At the r2SCAN+rVV10 level, layered hexagonal (held flat) AlN with Hf on 2.08% of the cation sites and C on 2.08% of the anion sites (stress-free, one quasi-random Al47HfCN47 cell) shows an average effective coordination number of C of 4.8 and an average bond length of C of 1.983 angstrom.